Simulation summary

crystal, space group, case, theory, result
Ru5AuGa6 (001), "Immm, No. 71", thickness t = 19.1 Å, PBEsol, workfunction 4.88 eV
BeZn2Te3, Imm2, "(100) surface, 6.3 Å film", PBEsol+D3, calculated band-gap energy 1.74 eV